Calculated properties

| Compound | Method | Smallest bond length between C of the adsorbate and Mo of the surface [Å] | d_C–H of the adsorbed species [Å] | Adsorbate C–C bond length [Å] |
|---|---|---|---|---|
| CHCCH adsorbed on the Mo (111) facet | rev-vdW-DF2 | 2.18 | 1.10 | 1.44 |